First-principles data

r2SCAN+D3(BJ) predicts that a sheet of Bi2Sb4S3Te6 in Cm (2 layers) has a cleavage energy Ecl of 0.3 J/m^2. PBEsol predicts that the (10-10) surface of Zr3IrRh2Zn3 in P-62m (12.6 Å film) has an electronic density of states near the Fermi level (within about 0.2 eV) of 0.701 states/eV per atom. rev-vdW-DF2 gives a Lu-for-W substitution in WAlO4 in No. 65 (sublattice concentration 1/4) (remark: doubtful: the average over energy may be far from the value at the Fermi level itself, and can even change the other way) an electronic density of states near the Fermi level (within about 0.4 eV) of 0.129 states/eV per atom. rVV10 predicts that PdPtGe in I-4m2 has an electronic density of states near the Fermi level (within about 0.2 eV) of 0.284 states/eV per atom and an average electron speed at the Fermi level of 9.534 10⁵ m/s.